Simulation summary

r2SCAN+SOC run on rhodium(III) fluoride (RhF3) [R-3c] (remark: The undoped crystal's own electrons and holes change the coefficient by 10 μV/K or more up to 10¹⁸ per cm³ at 900 K, and the second set's often at heavier doping and lower temperature too. Those values hang on the gap, and on giving electrons and holes the same relaxation time. r2SCAN usually makes a gap too narrow. HSE06 gives these bands a gap of 3.12 eV) finished: undoped conductivity over relaxation time (900 K) = 0.0048 ×10¹⁸ per Ω m s
r2SCAN+SOC run on Bi3ScS6 [P2_1/m] (remark: The undoped crystal's own electrons and holes change the coefficient by 10 μV/K or more up to 10¹⁹ per cm³ at 900 K, and the second set's often at heavier doping and lower temperature too. Those values hang on the gap, and on giving electrons and holes the same relaxation time. r2SCAN usually makes a gap too narrow. HSE06 gives these bands a gap of 1.07 eV) finished: undoped conductivity over relaxation time (600 K) = 0.0025 ×10¹⁸ per Ω m s, undoped conductivity over relaxation time (900 K) = 0.049 ×10¹⁸ per Ω m s
r2SCAN+SOC run on CdInSbTe [R3m] (remark: The undoped crystal's own electrons and holes change the coefficient by 10 μV/K or more up to 10¹⁸ per cm³ at 600 K and up to 10¹⁹ at 900 K, and the second set's often at heavier doping and lower temperature too. Those values, of which some even have their sign reversed, hang on the gap, and on giving electrons and holes the same relaxation time. r2SCAN usually makes a gap too narrow. HSE06 gives these bands a gap of 0.55 eV) finished: undoped conductivity over relaxation time (300 K) = 0.0015 ×10¹⁸ per Ω m s, undoped conductivity over relaxation time (600 K) = 0.092 ×10¹⁸ per Ω m s, undoped conductivity over relaxation time (900 K) = 0.45 ×10¹⁸ per Ω m s
r2SCAN+SOC run on GeIr2Se5 [P2/m] (remark: The undoped crystal's own electrons and holes change the coefficient by 10 μV/K or more up to 10¹⁸ per cm³ at 600 K and up to 10¹⁹ at 900 K, and the second set's often at heavier doping and lower temperature too. Those values, of which some even have their sign reversed, hang on the gap, and on giving electrons and holes the same relaxation time. r2SCAN usually makes a gap too narrow. HSE06 gives these bands a gap of 1.30 eV) finished: undoped conductivity over relaxation time (600 K) = 0.0041 ×10¹⁸ per Ω m s, undoped conductivity over relaxation time (900 K) = 0.086 ×10¹⁸ per Ω m s